Computed values

With r2SCAN + spin-orbit coupling, we obtain for C7H5N3OS (space group P21/c) a valence-band spin splitting of 0.00 meV, a valence-band linear Rashba/Dresselhaus spin-splitting coefficient of 0.00 eV Å, a conduction-band spin splitting Δ_c of 0.00 meV and a linear spin-splitting coefficient of the conduction band of 0.00 eV Å.
Calculations on barysilite-type Pb3Si2O7 with r2SCAN + spin-orbit coupling yield a valence-band spin splitting of 0.00 meV, a valence-band linear Rashba/Dresselhaus spin-splitting coefficient of 0.00 eV Å, a conduction-band spin splitting Δ_c of 0.00 meV and a linear spin-splitting coefficient of the conduction band of 0.00 eV Å.
With r2SCAN + spin-orbit coupling, we obtain for KTlZrF6 (space group P-31c) a valence-band spin splitting of 0.00 meV, a valence-band linear Rashba/Dresselhaus spin-splitting coefficient of 0.00 eV Å, a conduction-band spin splitting Δ_c of 0.00 meV and a linear spin-splitting coefficient of the conduction band of 0.00 eV Å.
With r2SCAN + spin-orbit coupling, we obtain for Ge2S3Br2 (space group P-1, triclinic) a valence-band spin splitting of 0.00 meV, a valence-band linear Rashba/Dresselhaus spin-splitting coefficient of 0.00 eV Å, a conduction-band spin splitting Δ_c of 0.00 meV and a linear spin-splitting coefficient of the conduction band of 0.00 eV Å.
Calculations on SrPdO3 (space group R-3c, rhombohedral) with r2SCAN + spin-orbit coupling yield a valence-band spin splitting of 0.00 meV, a valence-band linear Rashba/Dresselhaus spin-splitting coefficient of 0.00 eV Å, a conduction-band spin splitting Δ_c of 0.00 meV and a linear spin-splitting coefficient of the conduction band of 0.00 eV Å.
With r2SCAN + spin-orbit coupling, we obtain for KTlGa2Br8 (space group R-3, rhombohedral) a valence-band spin splitting of 0.00 meV, a valence-band linear Rashba/Dresselhaus spin-splitting coefficient of 0.00 eV Å, a conduction-band spin splitting Δ_c of 0.00 meV and a linear spin-splitting coefficient of the conduction band of 0.00 eV Å.
Calculations on AgF2 (space group I4/mcm, tetragonal) with r2SCAN + spin-orbit coupling yield a valence-band spin splitting of 0.00 meV, a valence-band linear Rashba/Dresselhaus spin-splitting coefficient of 0.00 eV Å, a conduction-band spin splitting Δ_c of 0.00 meV and a linear spin-splitting coefficient of the conduction band of 0.00 eV Å.
With r2SCAN + spin-orbit coupling, we obtain for AsO2 (space group Pc, monoclinic) a valence-band spin splitting of 0.00 meV and a conduction-band spin splitting Δ_c of 16 meV.
Calculations on Rb4Mo5O15(SeO3)2·2H2O (space group C2, monoclinic) with r2SCAN + spin-orbit coupling yield a valence-band spin splitting of 0.00 meV and a conduction-band spin splitting Δ_c of 2 meV.
With r2SCAN + spin-orbit coupling, we obtain for C12H18N4 (space group P21/c, monoclinic) a valence-band spin splitting of 0.00 meV, a valence-band linear Rashba/Dresselhaus spin-splitting coefficient of 0.00 eV Å, a conduction-band spin splitting Δ_c of 0.00 meV and a linear spin-splitting coefficient of the conduction band of 0.00 eV Å.
With r2SCAN + spin-orbit coupling, we obtain for C22H24N2O6 (space group P-1, triclinic) a valence-band spin splitting of 0.00 meV, a valence-band linear Rashba/Dresselhaus spin-splitting coefficient of 0.00 eV Å, a conduction-band spin splitting Δ_c of 0.00 meV and a linear spin-splitting coefficient of the conduction band of 0.00 eV Å.
With r2SCAN + spin-orbit coupling, we obtain for Sc2(CO3)3 (space group I213) a valence-band spin splitting of 1 meV and a conduction-band spin splitting Δ_c of 1 meV.